Computed values

At the TASK level, In on Si's site with added H near the interface of pseudomorphic Si0.75Ge0.25 on Si(001) (3.4 Å into the Si from interface 1) (remark: one site in one model; one charge is only metastable; the passivant doesn't stay bonded at the defect; the same calculation in HSE06 missed its lab check) shows an E_t − E_v (0/-1), Si0.75Ge0.25 of 1.79 eV and an E_t − E_v (0/-2), Si0.75Ge0.25 of 1.11 eV.
According to vdW-DF2, the HNMe2 + clean ZrN(100) adsorption system (adsorbed without dissociation, 0.73/nm²) has a minimum N-Zr distance between adsorbate N and surface Zr of 2.56 Å.
At the r2SCAN with semicore states level, an O atom (bonded to 1 In and 2 Ga at 1.84 to 2.10 Å) (the higher in coupling of 2 such) in amorphous 2:3:1 indium-gallium-zinc oxide (pristine, quenched model 4) (remark: such values missed their lab check; a learned potential made the glass) shows a ¹⁷O NMR quadrupolar coupling parameter C_Q of 4.62 MHz.
According to r2SCAN+rVV10, the reaction La-O + HBr → La-Br + H-O of one molecule with one La-O bond in vitreous LaAlO3 (at one 2.79 Å bond picked for a low transition state, with the attacked La bonded to 6 O, and the leaving O to 4 La at angles of 87°, 127° and 130° to the bond, before the molecule comes) (remark: a learned potential made the glass) has a q_Bader(attacked La) of 2.12 e and a net Bader charge on the departing O of -1.36 e.
At the RPBE//rev-vdW-DF2 level, the reaction CH3OH* + Cl* → CH3O* + HCl* on Rh(100) (remark: freeing the products takes more than this barrier; the path's real top is probably higher; only an estimate, as no saddle converged; a reactant or product has no intact minimum) shows an activation energy relative to the separately adsorbed reactants of 1.24 eV.
According to r2SCAN+rVV10, the etch step (*Si)3SiH + Br(g) → (*Si)3Si• + HBr(g) (Br• taking H) on Si(111), with one H on each top Si atom (1.15 nm² cell) (remark: the saddle may be that of another motion; without the halogen atom's spin-orbit coupling) has a ΔZPE (separated reactants → TS) of -0.07 eV.
According to r²SCAN, the S_C–B_C pair in 4H-SiC [P6_3mc] (4H stacking, defect charge -1, C site with 4×Si at 1.88 to 1.90 Å plus C site with 4×Si at 1.89 Å) (remark: such values missed their lab check) has an initial-state C 1s core-level shift ΔE_B with respect to the perfect crystal for the atom at 6.2 Å from the defect centre of -0.42 eV and an initial-state C 1s core-level shift ΔE_B with respect to the perfect crystal for the atom at 6.6 Å from the defect centre of -0.43 eV.
At the one-shot HSE06 on r2SCAN+rVV10 orbitals and geometries level, an unsupported 6-cation-layer ZrO2 (101) slab cleaved from the tetragonal P42/nmc phase (indexed on a 3.6 × 3.6 × 5.2 Å cell, bare, doped with 1 Y for Zr and 1 interstitial H per 45 Å² cell, dopants in the middle layers) (remark: not checked against measurements; the doped film is only metastable) shows an energy of solution with bixbyite Y2O3 and H2O as reactants and monoclinic ZrO2 as product of 0.253 eV per Y.
At the ωB97M-V/C-PCM//B3LYP-D4 level, the aqueous oxidation of the Cd-Te bond of Cd(OH)(H2O)2-TeH (a cluster model of CdTe) by Br2 (3 further explicit waters, etchant at 1 mol/L, an alternative to the lowest path found, multistep oxidation) (remark: this method missed its lab check; rough, as a constrained structure stands in for a saddle; the vibrations don't confirm a saddle; the metal has fewer neighbors than in many solids, so may react far more easily than its film; the metal may hold too few waters; ωB97M-V's barriers on metals are below measured ones) shows an effective activation Gibbs energy at 25 °C (maximum rise above the lowest preceding minimum, reactants included) of 10.3 kJ mol⁻¹.
According to HSE06, the F_O defect in a-Ga-Zn-O (Ga/Zn = 2/1) (on a threefold-coordinated O site with Ga neighbors at 1.84, 1.86 and 1.89 Å in the pristine host) (remark: a learned potential made the glass; not checked against measurements; one site in one model; a lower form exists) has a Fermi level, counted upwards from the conduction band minimum, at which the ion takes two electrons and parts into a neutral O vacancy and a distant ion (charge +1) of 0.22 eV.
According to r2SCAN-D4/SMD//B3LYP-D4, the aqueous cleavage of the Si-O bond of Si(OH)3-OGe(OH)3 (a cluster model of SiGe's oxide) by HF with H3PO4 (with 3 extra water molecules treated explicitly, 1 mol L⁻¹ preassembled etchant, via an associative pathway) (remark: this method missed its lab check) has a ΔG of the reactant complex vs. separated reactants (25 °C) of 6.3 kJ mol⁻¹, a ΔG_TS1 referenced to the separate reactants (Si–F bond making and H transfer, T = 25 °C) of 41.8 kJ mol⁻¹, a Gibbs free energy at 25 °C of adduct intermediate Int1 referenced to the infinitely separated reactants of 20.0 kJ mol⁻¹, a TS2 free energy referenced to the free reactants (H-transfer step, T = 25 °C) of 18.6 kJ mol⁻¹, a second-intermediate free energy referenced to the free reactants (adduct, 25 °C) of 9.4 kJ mol⁻¹ and a free energy of the third transition state (Si-O bond breaking) with respect to the isolated reactants at 25 °C of 17.6 kJ mol⁻¹.
At the PBEsol ΔSCF on r2SCAN+rVV10 geometries level, a Cl atom (bonded to Mo; accepting 2 H bonds from O; one of 4 alike) of intact adsorbed MoCl5 on amorphous Al2O3 with 7.2 OH groups/nm² (θ = 0.90 nm⁻²) (remark: not checked against measurements; one small patch, and a learned potential made the glass; the surface is metastable, as it has a lower form) shows a chemical shift ΔE_b of the chlorine 2p3/2 binding energy relative to chlorine bonded to hydrogen in HCl vapour of -3.66 eV.
According to DD-RSH-CAM, the Ge_Sb defect in stibnite (Sb2S3) (substitutional on Wyckoff letter c (multiplicity 4), sulfur coordination number 5, mean neighbour distance 2.70 Å) (remark: this method missed its lab check) has a highest thermodynamically stable charge state of 1 e and a lowest stable charge state q of -1 e.
According to HSE06, the Mg_Hf–F_O pair in monoclinic HfO2 [P2_1/c] (charge 0, spin 1/2, on the O site with 3 Hf at a mean 2.08 Å, about C1 symmetry, nucleus: Hf with 7 O at 2.03 to 2.22 Å, 2.17 Å from the atom with the most spin) (remark: this charge is never the stable one; the isotropic part lacks core polarization) has a Hf-177 isotropic HFCC of -19.1 MHz and a ¹⁷⁷Hf dipolar HFC A_dip (A∥ = A_iso + 2A_dip) of -0.83 MHz.
According to r2SCAN ΔSCF on r2SCAN+rVV10 geometries, a Si atom (in C8H21N2Si; bonded to H and 2 N, and to O and Cu of the surface) of reacted SiH2(NEt2)2 (split into C8H21N2Si (on Cu and O) and H (on Cu)) on clean Cu2O(111) (θ = 0.81 nm⁻²) (remark: its lab check passed, but had no case like this; another termination may be more stable; the surface is metastable, as it has a lower form; includes a rearrangement of the slab; other products may be lower) has a Si 2p3/2 BE (vs. E_vac of the adsorbate-free surface, one-point calibration to experiment) of 106.86 eV.
At the r²SCAN level, a regular Sn-O bond near the interface of amorphous SiO2 on rutile SnO2(101) (0.8 Å into the rutile SnO2 from interface 1, total charge 0, reaction: Sn-O + H2 → Sn-H + H-O) (remark: one path at one site in one model; the bonds that change differ from those named; not checked against measurements) shows an E_a,fwd of 0.68 eV, an E_TS − E_FS of 1.54 eV and a ΔE_rxn of -0.86 eV.